HSE06+SOC run on rhombohedral Ag4P10Sn (space group R3m) finished: thermopower S (undoped, T = 300 K) = -28 uV/K, thermopower S (undoped, T = 600 K) = -31 uV/K, thermopower S (undoped, T = 900 K) = -34 uV/K